PbO (Pbcm): calculated and measured properties

Band gap. Calculations give 3.20 eV with DFT-HSE06 and 2.25 eV with DFT-PBE. Experiment gives 2.7 eV (β-PbO massicot, orthorhombic), 2.67 eV (orthorhombic, 300 K, indirect) and 2.8 eV (massicot (β), approximate value).

Density. Calculations give 8.27 g/cm³ with DFT-PBE and 8.52 g/cm³ with DFT-HSE06. Experiment gives 9.64 g/cm³ (yellow, orthorhombic (massicot), 303 K, X-ray).